First-principles data

[BLYP] trigonal Zn2In2Pb3P4 (space group P-3m1, trigonal) (remark: doubtful: it includes the strain energy of another functional's geometry): heat of formation = -0.02 eV per atom
[PET-OMat-S (machine-learned potential)] Ni4Au2Ag3 (space group C2/m): heat of formation = 0.16 eV per atom
[RPA@r2SCAN] Sc4Ru (space group R-3m): heat of formation = -0.19 eV per atom
[DFT (r2SCAN)] tetragonal Co2RhSc3 (space group I4/mmm, tetragonal), I4/mmm ordering, 56% unlike pairs (remark: doubtful: it includes the strain energy of another functional's geometry): heat of formation = -0.56 eV per atom
[DFT (r2SCAN)] tetragonal Ni9Hf2Mg (space group P4/mmm, tetragonal): heat of formation = -0.36 eV per atom
[PBEsol+D3(BJ)] tetragonal BiLa2Na2Cl5 (space group I4/mmm, tetragonal): heat of formation = -1.75 eV per atom
[optB88-vdW] tetragonal Ni4BSi (space group P4/mmm, tetragonal): heat of formation = -0.26 eV per atom
[DFT (r2SCAN)] rhombohedral FeHf2N (space group R-3m, rhombohedral): heat of formation = -0.90 eV per atom